## 1T-ZrTe2 [P-3m1], Ru substituting for Zr, 1 in 9
HSE results
remark: doubtful: it includes the strain energy of another functional's geometry
substitution energy: 3.18 eV

## WPdNi₆ [P4/mmm], In(Pd) center, 1 in 4
GGA-PBEsol results
substitution energy: -0.58 eV